DFT results

Task: estimate the GFN1-xTB (tight binding) result for Al4SbAs3 (P-43m) (-0.75% biaxial strain in the (001) plane).
Answer: average volume per atom 22 Å^3/atom